Simulation summary

Q: What does r²SCAN on HSE06 geometries give for C substituting for N neighboring interstitial H in AlN (charge -1, spin 1/2, about Cs symmetry) (remark: this charge is never the stable one)?
A: The total aluminum spin population is 0.17 electrons, the total carbon spin population is 0.24 electrons, the total hydrogen spin population is 0.39 electrons and the total nitrogen spin population is 0.19 electrons.

Q: What does DD-PBE0 on HSE06 geometries give for Si on Al's site next to a vacancy of O in alpha-Al2O3 [R-3c] (charge -2, spin 1/2, about C1 symmetry)?
A: The total aluminum spin population is 0.11 electrons, the total oxygen spin population is 0.30 electrons and the total silicon spin population is 0.59 electrons.